Relaxed structures from a DFT study of C2H5 adsorbed on Ru(0001) precovered with 0.6 cymene per nm²

They can include metastable forms and reference structures, such as a clean host or a free molecule. Learned potentials proposed many of the starting structures, and made any amorphous part.

A slab (C12H19Ru100), relaxed in rev-vdW-DF2 with the first 50 atoms held:
131
Lattice="13.5531 0 0 -6.7765 11.7373 0 0 0 25" pbc="T T F"
Ru 0 1.565 6
Ru 2.711 1.565 6
Ru 5.421 1.565 6
Ru 8.132 1.565 6
Ru 10.842 1.565 6
Ru -1.355 3.912 6
Ru 1.355 3.912 6
Ru 4.066 3.912 6
Ru 6.777 3.912 6
Ru 9.487 3.912 6
Ru -2.711 6.26 6
Ru 0 6.26 6
Ru 2.711 6.26 6
Ru 5.421 6.26 6
Ru 8.132 6.26 6
Ru -4.066 8.607 6
Ru -1.355 8.607 6
Ru 1.355 8.607 6
Ru 4.066 8.607 6
Ru 6.776 8.607 6
Ru -5.421 10.955 6
Ru -2.711 10.955 6
Ru 0 10.955 6
Ru 2.711 10.955 6
Ru 5.421 10.955 6
Ru 1.355 0.782 8.138
Ru 4.066 0.782 8.138
Ru 6.777 0.782 8.138
Ru 9.487 0.782 8.138
Ru 12.198 0.782 8.138
Ru 0 3.13 8.138
Ru 2.711 3.13 8.138
Ru 5.421 3.13 8.138
Ru 8.132 3.13 8.138
Ru 10.843 3.13 8.138
Ru -1.355 5.477 8.138
Ru 1.355 5.477 8.138
Ru 4.066 5.477 8.138
Ru 6.777 5.477 8.138
Ru 9.487 5.477 8.138
Ru -2.711 7.825 8.138
Ru 0 7.825 8.138
Ru 2.711 7.825 8.138
Ru 5.421 7.825 8.138
Ru 8.132 7.825 8.138
Ru -4.066 10.172 8.138
Ru -1.355 10.172 8.138
Ru 1.355 10.172 8.138
Ru 4.066 10.172 8.138
Ru 6.777 10.172 8.138
Ru -0.001 1.561 10.275
Ru 2.705 1.563 10.268
Ru 5.42 1.565 10.271
Ru 8.129 1.562 10.264
Ru 10.844 1.563 10.279
Ru -1.355 3.915 10.25
Ru 1.347 3.913 10.283
Ru 4.063 3.908 10.277
Ru 6.77 3.909 10.279
Ru 9.488 3.914 10.277
Ru -2.713 6.257 10.271
Ru 0.001 6.255 10.278
Ru 2.707 6.255 10.281
Ru 5.421 6.258 10.269
Ru 8.132 6.264 10.277
Ru -4.065 8.605 10.27
Ru -1.357 8.608 10.27
Ru 1.355 8.611 10.275
Ru 4.063 8.605 10.282
Ru 6.788 8.6 10.275
Ru 5.422 10.95 10.298
Ru -5.419 10.958 10.273
Ru -2.708 10.959 10.278
Ru -0.002 10.957 10.268
Ru 2.708 10.953 10.276
Ru 1.4 0.777 12.33
Ru 4.061 0.783 12.343
Ru 6.778 0.779 12.34
Ru 9.448 0.765 12.328
Ru 2.738 3.12 12.334
Ru 5.419 3.132 12.343
Ru 8.094 3.113 12.327
Ru 6.775 5.447 12.328
Ru 1.395 5.496 12.349
Ru 4.059 5.472 12.34
Ru 9.45 5.479 12.348
Ru 2.713 7.826 12.34
Ru 5.39 7.82 12.325
Ru -2.713 7.865 12.331
Ru 0.003 7.87 12.333
Ru -4.039 10.198 12.327
Ru -1.356 10.188 12.333
Ru 1.363 10.181 12.337
Ru 4.037 10.161 12.335
Ru 6.774 10.168 12.347
Ru 12.191 0.737 12.354
Ru 0.019 3.116 12.386
Ru 10.819 3.115 12.355
Ru -1.339 5.533 12.438
Ru 8.117 7.836 12.397
C -2.663 4.714 14.363
H 11.867 0.491 14.469
C 10.984 3.267 14.5
C -0.23 4.928 14.47
H 0.145 7.831 14.541
C 7.779 7.962 14.519
H 6.792 9.944 14.502
C -1.263 2.661 14.602
C -0.094 3.479 14.55
H 9.901 5.149 14.608
C -1.514 5.576 14.579
H 0.662 5.507 14.748
H -2.426 7.517 14.685
H 6.902 7.339 14.771
H 10.134 2.737 14.94
H 0.836 3.083 14.968
H 8.657 7.484 14.986
H -5.033 9.972 14.99
C 12.396 1.253 15.111
C 7.596 9.374 15.051
H -0.114 0.935 15.235
C -1.718 6.905 15.303
C -0.44 7.712 15.484
H -0.666 8.728 15.834
H 11.867 1.162 16.078
H 7.243 9.39 16.102
H 0.24 7.234 16.208
H -3.364 6.187 16.576
C -2.386 6.679 16.67
H -2.54 7.642 17.18
H -1.746 6.05 17.31

A slab (C12H19Ru100), relaxed in rev-vdW-DF2 with the first 50 atoms held:
131
Lattice="13.5531 0 0 -6.7765 11.7373 0 0 0 25" pbc="T T F"
Ru 0 1.565 6
Ru 2.711 1.565 6
Ru 5.421 1.565 6
Ru 8.132 1.565 6
Ru 10.842 1.565 6
Ru -1.355 3.912 6
Ru 1.355 3.912 6
Ru 4.066 3.912 6
Ru 6.777 3.912 6
Ru 9.487 3.912 6
Ru -2.711 6.26 6
Ru 0 6.26 6
Ru 2.711 6.26 6
Ru 5.421 6.26 6
Ru 8.132 6.26 6
Ru -4.066 8.607 6
Ru -1.355 8.607 6
Ru 1.355 8.607 6
Ru 4.066 8.607 6
Ru 6.776 8.607 6
Ru -5.421 10.955 6
Ru -2.711 10.955 6
Ru 0 10.955 6
Ru 2.711 10.955 6
Ru 5.421 10.955 6
Ru 1.355 0.782 8.138
Ru 4.066 0.782 8.138
Ru 6.777 0.782 8.138
Ru 9.487 0.782 8.138
Ru 12.198 0.782 8.138
Ru 0 3.13 8.138
Ru 2.711 3.13 8.138
Ru 5.421 3.13 8.138
Ru 8.132 3.13 8.138
Ru 10.843 3.13 8.138
Ru -1.355 5.477 8.138
Ru 1.355 5.477 8.138
Ru 4.066 5.477 8.138
Ru 6.777 5.477 8.138
Ru 9.487 5.477 8.138
Ru -2.711 7.825 8.138
Ru 0 7.825 8.138
Ru 2.711 7.825 8.138
Ru 5.421 7.825 8.138
Ru 8.132 7.825 8.138
Ru -4.066 10.172 8.138
Ru -1.355 10.172 8.138
Ru 1.355 10.172 8.138
Ru 4.066 10.172 8.138
Ru 6.777 10.172 8.138
Ru 1.352 3.916 10.248
Ru 1.351 8.604 10.239
Ru 0.004 1.566 10.279
Ru 2.707 1.566 10.279
Ru 5.414 1.571 10.27
Ru 8.132 1.572 10.264
Ru 10.843 1.573 10.274
Ru -1.36 3.913 10.284
Ru 4.065 3.919 10.279
Ru 6.775 3.909 10.278
Ru 9.485 3.911 10.273
Ru -2.716 6.265 10.282
Ru -0.001 6.265 10.281
Ru 2.712 6.258 10.278
Ru 5.42 6.263 10.282
Ru 8.129 6.264 10.276
Ru -4.069 8.609 10.275
Ru -1.351 8.61 10.272
Ru 4.06 8.611 10.275
Ru 6.777 8.608 10.272
Ru 0.005 10.948 10.272
Ru 2.707 10.948 10.275
Ru -5.422 10.956 10.282
Ru -2.709 10.962 10.276
Ru 5.418 10.958 10.275
Ru 4.08 0.755 12.329
Ru 12.184 0.76 12.33
Ru 5.455 3.134 12.329
Ru 10.808 3.122 12.33
Ru 8.133 3.176 12.338
Ru 6.779 5.47 12.341
Ru 9.466 5.475 12.335
Ru -2.719 7.849 12.334
Ru 5.411 7.83 12.339
Ru 8.131 7.828 12.34
Ru 0.008 7.887 12.326
Ru 2.711 7.873 12.326
Ru -1.391 10.149 12.34
Ru 4.104 10.149 12.339
Ru -4.056 10.177 12.341
Ru 6.769 10.181 12.34
Ru 1.357 0.731 12.354
Ru 6.77 0.774 12.355
Ru 9.501 0.775 12.36
Ru -0.029 3.112 12.366
Ru 2.75 3.11 12.404
Ru -1.397 5.51 12.364
Ru 1.358 5.523 12.366
Ru 4.108 5.51 12.355
Ru 1.35 10.227 12.396
C 1.351 11.604 14.078
H 7.235 0.597 14.235
H 9.031 0.579 14.243
H -1.766 5.727 14.202
C 1.434 2.468 14.417
C 2.669 4.577 14.412
C 2.708 3.138 14.548
C 0.176 3.184 14.525
C 1.429 5.322 14.526
C 0.169 4.626 14.602
H 1.407 1.4 14.694
H 3.588 5.123 14.686
H -0.665 2.628 14.937
H 1.504 6.33 14.933
H 3.909 1.403 15.037
H 4.808 2.944 15.036
C -1.08 5.358 15.07
H -0.25 7.386 15.166
C 3.84 2.477 15.288
H 11.122 3.638 15.257
C 1.334 10.73 15.347
H 0.429 10.107 15.371
H 2.209 10.065 15.369
C -0.79 6.669 15.805
C -2.053 4.478 15.861
H -1.739 7.147 16.088
H -2.925 5.076 16.159
H 1.35 11.357 16.257
H 3.688 2.566 16.38
H -0.201 6.486 16.718
H -1.571 4.08 16.768

A slab (C12H19Ru100), relaxed in rev-vdW-DF2 with the first 50 atoms held:
131
Lattice="13.5531 0 0 -6.7765 11.7373 0 0 0 25" pbc="T T F"
Ru 0 1.565 6
Ru 2.711 1.565 6
Ru 5.421 1.565 6
Ru 8.132 1.565 6
Ru 10.842 1.565 6
Ru -1.355 3.912 6
Ru 1.355 3.912 6
Ru 4.066 3.912 6
Ru 6.777 3.912 6
Ru 9.487 3.912 6
Ru -2.711 6.26 6
Ru 0 6.26 6
Ru 2.711 6.26 6
Ru 5.421 6.26 6
Ru 8.132 6.26 6
Ru -4.066 8.607 6
Ru -1.355 8.607 6
Ru 1.355 8.607 6
Ru 4.066 8.607 6
Ru 6.776 8.607 6
Ru -5.421 10.955 6
Ru -2.711 10.955 6
Ru 0 10.955 6
Ru 2.711 10.955 6
Ru 5.421 10.955 6
Ru 1.355 0.782 8.138
Ru 4.066 0.782 8.138
Ru 6.777 0.782 8.138
Ru 9.487 0.782 8.138
Ru 12.198 0.782 8.138
Ru 0 3.13 8.138
Ru 2.711 3.13 8.138
Ru 5.421 3.13 8.138
Ru 8.132 3.13 8.138
Ru 10.843 3.13 8.138
Ru -1.355 5.477 8.138
Ru 1.355 5.477 8.138
Ru 4.066 5.477 8.138
Ru 6.777 5.477 8.138
Ru 9.487 5.477 8.138
Ru -2.711 7.825 8.138
Ru 0 7.825 8.138
Ru 2.711 7.825 8.138
Ru 5.421 7.825 8.138
Ru 8.132 7.825 8.138
Ru -4.066 10.172 8.138
Ru -1.355 10.172 8.138
Ru 1.355 10.172 8.138
Ru 4.066 10.172 8.138
Ru 6.777 10.172 8.138
Ru -1.357 8.607 10.249
Ru -0.003 1.58 10.273
Ru 2.716 1.56 10.273
Ru 5.415 1.566 10.268
Ru 8.13 1.567 10.274
Ru 10.842 1.571 10.272
Ru -1.359 3.92 10.264
Ru 1.344 3.914 10.28
Ru 4.075 3.917 10.28
Ru 6.777 3.912 10.275
Ru 9.484 3.913 10.277
Ru -2.706 6.263 10.28
Ru -0.005 6.259 10.275
Ru 2.711 6.259 10.263
Ru 5.421 6.256 10.273
Ru 8.127 6.263 10.267
Ru -4.067 8.605 10.281
Ru 1.352 8.612 10.276
Ru 4.063 8.603 10.276
Ru 6.775 8.61 10.274
Ru 0.004 10.95 10.275
Ru -5.423 10.954 10.293
Ru -2.71 10.959 10.278
Ru 2.707 10.953 10.281
Ru 5.422 10.953 10.275
Ru 4.097 0.819 12.327
Ru 6.778 0.821 12.33
Ru 9.48 0.78 12.338
Ru 12.151 0.761 12.323
Ru 2.752 3.149 12.336
Ru 5.436 3.126 12.343
Ru 8.146 3.126 12.341
Ru 10.835 3.139 12.333
Ru 1.386 5.471 12.321
Ru 4.077 5.488 12.337
Ru 6.78 5.477 12.341
Ru 9.463 5.451 12.331
Ru 2.75 7.806 12.329
Ru 5.424 7.829 12.341
Ru 8.092 7.801 12.33
Ru 4.065 10.165 12.341
Ru 6.745 10.153 12.334
Ru 1.322 0.805 12.364
Ru 0.043 3.099 12.412
Ru -1.344 5.422 12.353
Ru -2.736 7.8 12.367
Ru 0.042 7.797 12.412
Ru -4.1 10.184 12.364
Ru -1.353 10.206 12.363
Ru 1.399 10.197 12.355
H -4.475 10.389 14.207
H 1.073 1.06 14.265
C 0.72 2.168 14.257
C -1.226 7.142 14.424
C -0.067 9.294 14.407
C -2.508 7.816 14.532
C -1.331 9.997 14.518
H 2.713 3.116 14.566
C 0.022 7.858 14.555
C -2.567 9.252 14.604
H -1.217 6.075 14.704
H 0.833 9.872 14.68
H -0.238 2.063 14.798
H -3.332 7.229 14.938
H -1.29 11.005 14.931
H 2.128 7.753 15.048
C 1.737 2.947 15.088
H 1.293 6.182 15.058
H 8.392 8.192 15.104
C -3.836 9.944 15.074
H 3.724 0.242 15.346
C 1.178 7.251 15.302
H 1.348 3.941 15.35
C -4.836 9.014 15.763
C -3.57 11.195 15.92
H 2.003 2.417 16.021
H 7.813 9.58 16.03
H -4.529 11.615 16.259
H 1.021 7.342 16.393
H -4.405 8.586 16.682
H -2.968 10.946 16.808

A slab (C12H19Ru100), relaxed in rev-vdW-DF2 with the first 50 atoms held:
131
Lattice="13.5531 0 0 -6.7765 11.7373 0 0 0 25" pbc="T T F"
Ru 0 1.565 6
Ru 2.711 1.565 6
Ru 5.421 1.565 6
Ru 8.132 1.565 6
Ru 10.842 1.565 6
Ru -1.355 3.912 6
Ru 1.355 3.912 6
Ru 4.066 3.912 6
Ru 6.777 3.912 6
Ru 9.487 3.912 6
Ru -2.711 6.26 6
Ru 0 6.26 6
Ru 2.711 6.26 6
Ru 5.421 6.26 6
Ru 8.132 6.26 6
Ru -4.066 8.607 6
Ru -1.355 8.607 6
Ru 1.355 8.607 6
Ru 4.066 8.607 6
Ru 6.776 8.607 6
Ru -5.421 10.955 6
Ru -2.711 10.955 6
Ru 0 10.955 6
Ru 2.711 10.955 6
Ru 5.421 10.955 6
Ru 1.355 0.782 8.138
Ru 4.066 0.782 8.138
Ru 6.777 0.782 8.138
Ru 9.487 0.782 8.138
Ru 12.198 0.782 8.138
Ru 0 3.13 8.138
Ru 2.711 3.13 8.138
Ru 5.421 3.13 8.138
Ru 8.132 3.13 8.138
Ru 10.843 3.13 8.138
Ru -1.355 5.477 8.138
Ru 1.355 5.477 8.138
Ru 4.066 5.477 8.138
Ru 6.777 5.477 8.138
Ru 9.487 5.477 8.138
Ru -2.711 7.825 8.138
Ru 0 7.825 8.138
Ru 2.711 7.825 8.138
Ru 5.421 7.825 8.138
Ru 8.132 7.825 8.138
Ru -4.066 10.172 8.138
Ru -1.355 10.172 8.138
Ru 1.355 10.172 8.138
Ru 4.066 10.172 8.138
Ru 6.777 10.172 8.138
Ru 10.839 1.565 10.247
Ru -4.058 8.611 10.246
Ru -0.005 1.57 10.275
Ru 2.708 1.56 10.276
Ru 5.415 1.565 10.276
Ru 8.129 1.562 10.281
Ru -1.354 3.906 10.274
Ru 1.351 3.912 10.285
Ru 4.065 3.913 10.278
Ru 6.768 3.91 10.296
Ru 9.485 3.915 10.279
Ru -2.719 6.266 10.266
Ru -0.003 6.261 10.274
Ru 2.71 6.261 10.275
Ru 5.411 6.256 10.268
Ru 8.139 6.268 10.275
Ru -1.357 8.606 10.276
Ru 1.35 8.604 10.279
Ru 4.057 8.609 10.292
Ru 6.787 8.611 10.277
Ru -5.42 10.95 10.262
Ru -2.712 10.952 10.273
Ru -0.005 10.958 10.267
Ru 2.715 10.957 10.282
Ru 5.417 10.954 10.272
Ru 1.393 0.764 12.327
Ru 4.061 0.775 12.343
Ru 6.733 0.754 12.33
Ru 2.711 3.123 12.342
Ru 5.385 3.115 12.339
Ru -1.357 5.512 12.329
Ru 1.351 5.476 12.341
Ru 4.024 5.456 12.336
Ru 9.53 5.509 12.329
Ru -2.722 7.822 12.338
Ru -0.008 7.82 12.342
Ru 2.689 7.832 12.341
Ru 1.323 10.146 12.331
Ru -4.068 10.163 12.334
Ru -1.358 10.17 12.34
Ru 6.817 10.182 12.323
Ru 9.455 0.758 12.371
Ru 12.239 0.755 12.409
Ru 8.091 3.136 12.36
Ru 0.04 3.153 12.354
Ru 10.841 3.162 12.364
Ru 6.78 5.485 12.353
Ru 5.426 7.84 12.354
Ru 8.08 7.796 12.391
Ru 4.054 10.137 12.355
C 6.894 7.141 14.098
H 7.734 3.35 14.215
H 5.815 7.54 14.25
H 6.736 6.007 14.267
C 10.945 0.071 14.414
C 12.123 2.213 14.414
C 9.67 0.753 14.536
C 10.863 2.926 14.52
C 12.2 0.777 14.551
C 9.623 2.188 14.609
H -0.527 2.784 14.691
H 4.171 10.74 14.69
H 8.842 0.171 14.938
H 10.911 3.931 14.939
H 6.661 10.814 15.048
H 0.751 0.633 15.055
H 7.013 1.146 15.081
C 8.356 2.885 15.082
C 13.343 0.147 15.3
H 9.178 4.897 15.389
H 8.674 7.236 15.37
C 7.648 7.627 15.351
H 7.717 8.724 15.354
C 7.342 1.958 15.752
C 8.633 4.12 15.946
H 6.442 2.53 16.019
H 7.68 4.557 16.277
H 7.131 7.308 16.274
H 13.182 0.232 16.392
H 7.762 1.514 16.669
H 9.219 3.848 16.839
